We ran HISS+SOC on LuCuSn (space group P6₃mc) and found that its calculated band gap is 0.00 eV.
When antiperovskite Ti₃AlC is calculated with PBEsol, the E_form is -0.64 eV/atom.
We ran vdW-DF2 on P₂Te₂S (space group R3̄m) and found that its volume is 27.3 A^3/atom.
We ran LDA on Sr₂Ga₃Al (space group P6̄m2) (remark: doubtful) and found that its N(E) within ~0.2 eV of E_F is 0.474 states/eV per atom.
We ran r2SCAN on Cs₂SeF₂Br₃Cl (space group Fmm2) and found that its maximum zone-centre vibrational frequency of the computational cell is 449.1 cm^-1.
We ran r2SCAN on YAgOSe (space group R-3m) and found that its E_form is -2.11 eV/atom.
We ran PBEsol on BaCuAuF₆ (space group C2) and found that its arithmetic mean of the Voigt and Reuss shear moduli is 17.19 GPa, its VRH Young's modulus is 45.39 GPa, its highest spin moment of any atom is 0.418 μ_B, its Poisson's ratio (Hill) is 0.320 and its polycrystalline longitudinal sound velocity is 3.289 km/s.
When ReSSe (space group C2/m) is calculated with optPBE-vdW, the E_form is -0.16 eV/atom.
We ran PET-MAD-S 1.6 (machine-learned potential) on zinc(II) sulfide (space group P3m1) ((101̄0) biaxial strain, ε = +2%) and found that its min. optical phonon freq. at Γ (imag. as negative) is 26.83 cm^-1.
We ran r2SCAN on GaSbNAs (space group Pmn21) and found that its volume is 19.7 A^3/atom.
When NiAuIn (space group Imma) (ε_[010] = +3%, uniaxial) is calculated with r2SCAN, the unit-cell edge length a is 5.509 Å, the b-axis length is 6.839 Å, the c-axis lattice parameter is 5.885 Å, the density ρ is 11.10 g cm⁻³, the mean NN distance is 2.643 Å and the distance from nickel to the closest atom in its first coordination shell is 2.643 Å.
When WPt (space group Pmma) is calculated with WC (remark: doubtful: the average over energy may be far from the value at the Fermi level itself, and can even change the other way), the N(E) within ~0.2 eV of E_F is 0.658 states/eV per atom.
When C₂BiO₃ (space group C2/m) is calculated with HSE06+D3, the volume is 14.3 A^3/atom.
When KNbS₂ (space group P6₃/mmc) is calculated with PBEsol, the calculated band gap is 0.82 eV.
When Sr₂FeO₂F₂ (space group I4/mmm) (ε_[110] = -2.4%, uniaxial) is calculated with HSE06, the volume is 14.7 A^3/atom.
When LaBiGa₂O₆ (space group Imm2) is calculated with SevenNet-0+D3(BJ) (machine-learned potential), the volume is 11.9 A^3/atom.